Sb, (11-20) film, about 11 Å thick, with Ge for the outermost Sb / GGA-PBE (remark: doubtful) / electronic DOS in a window of about ±0.2 eV centered on the Fermi energy 0.324 states/eV per atom
PtTiGe₂ (Pmc2₁), (010) face, t_film = 19.4 Å / GGA-PBE / electronic DOS in a window of about ±0.2 eV centered on the Fermi energy 0.700 states/eV per atom
L12 FePd₃ (Pm-3m), (111) face, t_film = 4.4 Å / GGA-PBE (remark: doubtful) / electronic DOS in a window of about ±0.2 eV centered on the Fermi energy 0.946 states/eV per atom / spin polarization around the Fermi energy -62.60 %
CuSe2 (Pnnm) / PBE+D3(BJ) / electronic DOS in a window of about ±0.2 eV centered on the Fermi energy 0.497 states/eV per atom
calcium magnesium silicide, slab model of the (010) surface, t ≈ 9 Å, outermost Mg atoms replaced with Pb / WC / electronic DOS in a window of about ±0.2 eV centered on the Fermi energy 0.202 states/eV per atom
TiZrGe₂Si₂ (C2), (100) face, t_film = 4.4 Å / GGA-PBEsol / electronic DOS in a window of about ±0.2 eV centered on the Fermi energy 0.575 states/eV per atom
Cu₅W (P6₃22), (10-10) face, t_film = 11.7 Å / revPBE / electronic DOS in a window of about ±0.2 eV centered on the Fermi energy 0.830 states/eV per atom
FeCo (Cmmm), (010) face, t_film = 10.1 Å / GGA-PBE / electronic DOS in a window of about ±0.2 eV centered on the Fermi energy 0.911 states/eV per atom / spin polarization around the Fermi energy -68.98 % / maximum local spin moment 2.838 Bohr magnetons
1T-titanium(IV) selenide (P-3m1) / GGA-PBE / electronic DOS in a window of about ±0.2 eV centered on the Fermi energy 0.309 states/eV per atom / average v_F 4.182 10⁵ m/s
B1 titanium monocarbide / DFT-LDA / electronic DOS in a window of about ±0.2 eV centered on the Fermi energy 0.155 states/eV per atom / average v_F 5.480 10⁵ m/s
RuMg₃C₄ (Immm), (100) face, t_film = 8.5 Å / GGA-PBEsol / electronic DOS in a window of about ±0.2 eV centered on the Fermi energy 0.368 states/eV per atom
TiGeSi (C2/c), (001) face, t_film = 4.4 Å / GGA-PBEsol / electronic DOS in a window of about ±0.2 eV centered on the Fermi energy 0.757 states/eV per atom
CoNiGeSi (P21), (100) surface, 9.1 Å film / GGA-PBE / electronic DOS in a window of about ±0.2 eV centered on the Fermi energy 0.546 states/eV per atom
V₂NbSi₆ (C222), (001) face, t_film = 19.4 Å / GGA-PBE / electronic DOS in a window of about ±0.2 eV centered on the Fermi energy 0.610 states/eV per atom
bcc niobium metal, (110) face, t_film = 11.7 Å / GGA-PBEsol / electronic DOS in a window of about ±0.2 eV centered on the Fermi energy 1.437 states/eV per atom
VFe₂N₃ (P3m1), (11-20) face, t_film = 6.0 Å / GGA-PBEsol / electronic DOS in a window of about ±0.2 eV centered on the Fermi energy 0.799 states/eV per atom / spin polarization around the Fermi energy -12.28 % / maximum local spin moment 0.763 Bohr magnetons
B27 titanium monosilicide, (001) face, t_film = 7.4 Å / DFT-LDA / electronic DOS in a window of about ±0.2 eV centered on the Fermi energy 1.025 states/eV per atom
Mg₃Ag (P6₃/mmc) / GGA-PBEsol / electronic DOS in a window of about ±0.2 eV centered on the Fermi energy 0.324 states/eV per atom
europium(II) oxide, slab model of the (110) surface, t ≈ 9 Å, outermost Eu atoms replaced with Gd / r2SCAN meta-GGA (remark: doubtful) / electronic DOS in a window of about ±0.2 eV centered on the Fermi energy 0.707 states/eV per atom / spin polarization around the Fermi energy -30.33 % / maximum local spin moment 7.057 Bohr magnetons
L12 TiCo3 (Pm-3m), (111) surface, 8.2 Å film / GGA-PBE / electronic DOS in a window of about ±0.2 eV centered on the Fermi energy 1.054 states/eV per atom / spin polarization around the Fermi energy -47.41 % / maximum local spin moment 1.253 Bohr magnetons
beta-diplatinum silicide, (10-10) face, t_film = 22.5 Å / DFT-LDA / electronic DOS in a window of about ±0.2 eV centered on the Fermi energy 0.229 states/eV per atom
tungsten digermanide (I4/mmm) / LDA (VWN) / electronic DOS in a window of about ±0.2 eV centered on the Fermi energy 0.316 states/eV per atom / average v_F 4.617 10⁵ m/s
L12 PdFe₃, (111) face, t_film = 6.5 Å / WC / electronic DOS in a window of about ±0.2 eV centered on the Fermi energy 1.342 states/eV per atom / spin polarization around the Fermi energy -72.74 % / maximum local spin moment 2.905 Bohr magnetons
Cu₂CeGe₂ (I4/mmm), (100) face, t_film = 8.2 Å / GGA-PBEsol / electronic DOS in a window of about ±0.2 eV centered on the Fermi energy 1.833 states/eV per atom / spin polarization around the Fermi energy 66.06 % / maximum local spin moment 0.815 Bohr magnetons